Computed values

We ran rev-vdW-DF2 on the reaction Ir(EtCp)(chd)* → Ir(chd)* + (EtCp)* on Ir(111) precovered with 7.4 O per nm² (1.61 nm² cell, chd: 1,3-cyclohexadiene) (remark: this method missed its lab check on clean surfaces' barriers; includes a transfer of charge that depends on the cell, and is probably overstated; an adsorbed state may be short-lived; only an estimate, as no saddle converged) and found that its activation barrier from the adsorbed reactant is 0.67 eV.

When the reaction Al(C2H5)Cl2* → AlCl2* + C2H5* on Al-terminated Ni2Al3(10-11) is calculated with optB88-vdW//rev-vdW-DF2 (remark: the same calculation in rev-vdW-DF2 missed its lab check), the activation barrier from the adsorbed reactant is 0.91 eV and the energy of the transition state relative to the gas-phase reactant is -1.60 eV.

We ran r2SCAN+rVV10//rev-vdW-DF2 on the reaction MoO2F2* → MoOF2* + O* on Mo(110) precovered with 10.7 O per nm² (1.12 nm² cell) (remark: the same calculation in rev-vdW-DF2 missed its lab check on clean surfaces' barriers; the layer rearranges into a higher form than its reference, and a lower one may exist; the layer has a lower arrangement that the search missed; the barrier may be far too high, as the path may not begin at the reactant's lowest pose) and found that its activation barrier from the adsorbed reactant is 0.95 eV.

We ran r2SCAN+rVV10//rev-vdW-DF2 on the dissociation of adsorbed CH$_{3}$CH$_{2}$OH into adsorbed CH$_{3}$CHOH and H on C$_{2}$H$_{5}$-precovered Ru(0001) (4.9 C$_{2}$H$_{5}$ per nm²) (slab area 1.02 × 10⁻¹⁴ cm² per cell) (remark: the same calculation in rev-vdW-DF2 missed its lab check on clean surfaces' barriers; the layer has a lower arrangement that the search missed; the barrier may be too high, as the path starts above the reactants' lowest state; the search may have missed a lower arrangement of the layer) and found that its activation barrier from the adsorbed reactant is 1.13 eV, its reverse activation barrier from the separately adsorbed products is 0.98 eV, its energy of the transition state relative to the gas-phase reactant is 0.33 eV and its energy of the transition state less that on the clean surface, both relative to the gas is 0.72 eV.

When the SiH$_{2}$I$_{2}$* → SiHI$_{2}$* + H* step on Si-terminated t-MoSi$_{2}$(112) at a N(CH$_{3}$)$_{2}$ precoverage of 4.0 nm⁻² (slab area 1.24 × 10⁻¹⁴ cm² per cell) is calculated with optB88-vdW//rev-vdW-DF2 (remark: the same calculation in rev-vdW-DF2 missed its lab check on clean surfaces' barriers), the activation barrier from the adsorbed reactant is 0.95 eV and the energy of the transition state relative to the gas-phase reactant is 0.38 eV.

When the surface reaction Ni(CH$_{2}$CHCH$_{2}$)$_{2}$* → Ni(CH$_{2}$CHCH$_{2}$)(CH$_{2}$CHCH)* + H* on silicon-terminated NiSi$_{2}$(111) precovered with 5.2 CH$_{2}$CHCH$_{2}$/nm² (slab area 1.15 × 10⁻¹⁴ cm² per cell) is calculated with rev-vdW-DF2 (remark: this method missed its lab check on clean surfaces' barriers; the surface itself rearranges; it may split as it lands; the layer has a lower arrangement that the search missed; the layer rearranges into a higher form than its reference, and a lower one may exist; the search may have missed a lower arrangement of the layer), the activation barrier from the adsorbed reactant is 1.80 eV.

We ran RPBE//rev-vdW-DF2 on the reaction Cu(dmap)2* → Cu(dmap)* + dmap* on Al-terminated θ-CuAl2(001) precovered with 2.7 CH3CH(CH2)CH3 per nm² (1.83 nm² cell, dmap: 1-dimethylamino-2-propoxide) (remark: the surface itself rearranges; the layer rearranges into a higher form than its reference, and a lower one may exist; the search may have missed a lower arrangement of the layer; the top lies below the separated reactants or products) and found that its activation barrier from the adsorbed reactant is -0.01 eV.

When the reaction HCHO* → CH2* + O* on Rh(111) precovered with 1.9 (Cp) per nm² (1.57 nm² cell) is calculated with rev-vdW-DF2 (remark: this method missed its lab check on clean surfaces' barriers), the activation barrier from the adsorbed reactant is 1.10 eV and the reverse activation barrier from the separately adsorbed products is 1.35 eV.

We ran RPBE//rev-vdW-DF2 on CH$_{3}$CCH$_{3}$* dissociating to CH$_{3}$CCH$_{2}$* + H* on Al/Cu-terminated η2-CuAl(001) (b < c < a) and found that its activation barrier from the adsorbed reactant is 1.10 eV.

We ran r2SCAN+rVV10//rev-vdW-DF2 on the reaction HfCpCl3* → HfCl3* + (Cp)* on Hf/N-terminated HfN(100) (remark: the same calculation in rev-vdW-DF2 missed its lab check; DFT didn't follow the whole path) and found that its activation barrier from the adsorbed reactant is 0.84 eV and its energy of the transition state relative to the gas-phase reactant is -3.22 eV.

When the reaction SiF(CH3)2* → SiFCH3* + CH3* on Pt(111) is calculated with RPBE//rev-vdW-DF2, the activation barrier from the adsorbed reactant is 0.60 eV.

We ran optB88-vdW//rev-vdW-DF2 on IrCl3(ads) → IrCl2(ads) + Cl(ads) on Si-terminated IrSi(011), axes b < a < c, at an I precoverage of 8.3 nm⁻² (slab cell with a surface area of 1.57 nm²) (remark: the same calculation in rev-vdW-DF2 missed its lab check on clean surfaces' barriers; the layer rearranges into a higher form than its reference, and a lower one may exist; it may split as it lands; only an estimate, as no saddle converged) and found that its activation barrier from the adsorbed reactant is 0.22 eV.

We ran r2SCAN+rVV10//rev-vdW-DF2 on the splitting of CH$_{3}$CCH$_{2}$N(CH$_{3}$)CH$_{3}$* into N(CH$_{3}$)$_{2}$* and CH$_{3}$CCH$_{2}$* on the NiAl(100) surface with aluminum as the outermost layer (remark: the same calculation in rev-vdW-DF2 missed its lab check) and found that its activation barrier from the adsorbed reactant is 0.82 eV.

We ran optB88-vdW//rev-vdW-DF2 on Mo(NH$_{3}$)I$_{2}$* → Mo(NH$_{3}$)I* + I* on the Mo/N-terminated β-Mo$_{2}$N(001) surface (remark: the same calculation in rev-vdW-DF2 missed its lab check; the saddle has no imaginary mode on a rigid slab; the saddle is mainly another motion than the bond's breaking) and found that its activation barrier from the adsorbed reactant is 0.02 eV.

We ran RPBE//rev-vdW-DF2 on Ni(CH$_{2}$CHCH$_{2}$)$_{2}$* scission to Ni(CH$_{2}$CHCH$_{2}$)(CH$_{2}$CHCH)* + H* over Ni-terminated δ-phase Ni$_{2}$Si (100) (lattice axes b < a < c) carrying 2.9 preadsorbed N(CH$_{3}$)$_{2}$ per nm² (slab area 1.05 × 10⁻¹⁴ cm² per cell) (remark: the layer rearranges into a higher form than its reference, and a lower one may exist; an adsorbed state may be short-lived; the reactant is unbound in this method, so this means little) and found that its activation barrier from the adsorbed reactant is 0.93 eV.

We ran RPBE//rev-vdW-DF2 on dissociation of adsorbed RuF5 into RuF4* and F* on Al-terminated RuAl(100) bearing 5.6 CH3 per nm² (slab cell with a surface area of 1.07 nm²) (remark: the layer rearranges into a higher form than its reference, and a lower one may exist) and found that its activation barrier from the adsorbed reactant is 0.54 eV, its reverse activation barrier from the separately adsorbed products is 2.03 eV and its energy of the transition state less that on the clean surface, both relative to the gas is 2.28 eV.